Simulation summary

When a (100)-oriented surface of NaNO2 [Imm2] (8.9 Å thick film) is calculated with PBE, the conduction band minimum below the vacuum level is 3.16 eV.
We ran PBE on Ba2PbZn3O6 [C2] and found that its average electron effective mass is 0.65 m_0.
We ran PBE on a (010)-oriented surface of Ta2W2Mo [Fmm2] (4.6 Å thick film) (remark: doubtful) and found that its N(E) within ~0.2 eV of E_F is 1.245 states/eV per atom.
When a (100)-oriented surface of YSc2In2N5 [C2/m] (14.0 Å thick film) is calculated with PBEsol, the E_surf is 2.28 J/m^2.
When a sheet of PbSe [Cmcm] (4 layers) is calculated with LDA, the ionization energy is 4.71 eV.
We ran PBE on the (001) surface of rutile HfO2 [P42/mnm] (19.4 Å film) and found that its ionization energy is 5.69 eV.
When a (11-20)-oriented surface of AlBNSb [R3m] (10.2 Å thick film) is calculated with PET-OMat-S (machine-learned potential), the E_surf is 0.32 J/m^2.
We ran PBE on the (010) surface of Ni2Ge [Pnma] (7.7 Å film) and found that its E_surf is 1.51 J/m^2.
When a (010)-oriented surface of ordered Ga0.4Al0.6 [Immm] (10.3 Å thick film) is calculated with rSCAN, the calculated energy band gap is 0.00 eV.
We ran r2SCAN on a (11-20)-oriented surface of ScAuSi [P-6m2] (4.2 Å thick film) and found that its N(E) within ~0.2 eV of E_F is 0.774 states/eV per atom.
When a nanosheet of GeSe is calculated with PBEsol, the lattice parameter a is 3.941 Å, the unit cell dimension b is 4.057 Å, the mean nearest-neighbour distance is 2.495 Å, the thickness between the outermost atoms is 2.646 Å and the average distance between Se and its 3 nearest neighbours is 2.613 Å.
When a (010)-oriented surface of TaVO5 [P21/m] (7.4 Å thick film) is calculated with PBEsol, the mean nearest-neighbour distance is 1.775 Å, the film thickness (nucleus to nucleus) is 6.296 Å and the shortest interatomic distance d_min is 1.613 Å.
When the neutral V_Li defect (next to 4 Li and 4 Rh) in Li2RhGa [F-43m] (cell size N_atoms = 32) is calculated with PBE, the N(E) within ~0.4 eV of E_F is 0.330 states/eV per atom.
When V2MnFe [P4/mmm] is calculated with PET-OMat-S (machine-learned potential), the volume per atom is 11.8 Å³ per atom.
When Si substituting for Ga (site 3 of 3) in Ti3Mo3Ga4 [Amm2] (25% Si) is calculated with PW91, the N(E) within ~0.4 eV of E_F is 0.468 states/eV per atom.
We ran rev-vdW-DF2 on a nanosheet of BiSbSeTe2 [P21/m] (2-layer-thick film) and found that its ionization energy is 5.01 eV.